We ran r2SCAN meta-GGA on a neutral vacancy on the Cd sublattice (next to 3 S and 1 Se) in Cd3Zn2SSe4 (Cm) (30-site supercell, all Δμ = 0 relative to the elemental phases) and found that its E_f is 4.1 eV.
When a neutral O vacancy (site 3 of 4) in Cs2Li2TiO4 (P-1) (36-atom cell, from the pure elements) is calculated with HSE06 hybrid DFT (remark: doubtful: it includes the strain energy of another functional's geometry), the E_f is 6.1 eV.
We ran r²SCAN+rVV10 on a neutral vacancy on the Fe sublattice in huntite-type LaFe3B4O12 (40-site supercell, all Δμ = 0 relative to the elemental phases) (remark: not the ground state; doubtful: it includes the strain energy of another functional's geometry) and found that its E_f is 8.3 eV.
When a neutral Sr vacancy in SrMg2Y (P4/mmm) (32-atom cell, from the pure elements) is calculated with PET-OMat-S (machine-learned potential), the E_f is 1.5 eV.
When a neutral Ca-on-Al antisite (next to 10 Al) in CaRhAl11 (P-1) (26-atom cell, from the pure elements) is calculated with HSE06 hybrid DFT (remark: doubtful: it includes the strain energy of another functional's geometry), the E_f is 1.5 eV.
We ran r2SCAN meta-GGA on neutral antisite Si on the Co sublattice (next to 1 Al and 7 Si) in Co3AlSi5 (P-1) (36-site supercell, all Δμ = 0 relative to the elemental phases) and found that its E_f is 1.2 eV.
When a neutral vacancy on the Fe sublattice (site 2 of 2) in LaFe2Si (R3m) (32-site supercell, all Δμ = 0 relative to the elemental phases) is calculated with PET-OMat-S (machine-learned potential), the E_f is 1.6 eV.
We ran HSE06 hybrid DFT on a neutral vacancy on the Ru sublattice in Y4RuIr (C2/c) (24-site supercell, all Δμ = 0 relative to the elemental phases) (remark: doubtful: it includes the strain energy of another functional's geometry) and found that its E_f is 2.0 eV.
We ran HSE06 hybrid DFT on neutral antisite Ga on the Mn sublattice in TaMn4Ga (F-43m) (24-site supercell, all Δμ = 0 relative to the elemental phases) (remark: doubtful: it includes the strain energy of another functional's geometry) and found that its E_f is -2.7 eV.
We ran MACE-MPA-0 (machine-learned potential) on a neutral native P interstitial in YZrP2 (R-3m) (28-site supercell, all Δμ = 0 relative to the elemental phases) and found that its E_f is 3.3 eV.
When a neutral Cu interstitial defect in LaTl2P2S7 (C2/m) (24-site supercell, all Δμ = 0 relative to the elemental phases) is calculated with HSE06 hybrid DFT (remark: doubtful: it includes the strain energy of another functional's geometry), the E_f is 1.6 eV.
We ran HSE06 hybrid DFT on neutral antisite C on the S sublattice (next to 6 Ti) in ZrTi3C2S2 (P3m1) (32-site supercell, all Δμ = 0 relative to the elemental phases) (remark: doubtful: it includes the strain energy of another functional's geometry) and found that its E_f is 3.6 eV.
When a neutral Si vacancy (site 7 of 8) in SnSi8C (P1) (30-atom cell, from the pure elements) is calculated with HSE06 hybrid DFT (remark: doubtful: it includes the strain energy of another functional's geometry), the E_f is 3.7 eV.
When a neutral vacancy on the Co sublattice (next to 6 Co and 6 Ni) in Co5Ni4 (I4/mmm) (27-atom simulation cell, Co-rich chemical potentials) is calculated with N12 (remark: doubtful: it includes the strain energy of another functional's geometry), the E_f is 2.0 eV.
When a neutral vacancy on the Se sublattice (site 1 of 2) in ordered La2S0.5Se2.5 (Immm) (30-site supercell, all Δμ = 0 relative to the elemental phases) is calculated with MACE-MPA-0 (machine-learned potential), the E_f is 3.4 eV.
We ran PBEsol+D3 on a neutral vacancy on the S sublattice (next to 1 Cd, 2 Hg and 1 Zn) in Cd2HgZnS4 (P1) (32-site supercell, all Δμ = 0 relative to the elemental phases) (remark: doubtful: it includes the strain energy of another functional's geometry) and found that its E_f is 3.3 eV.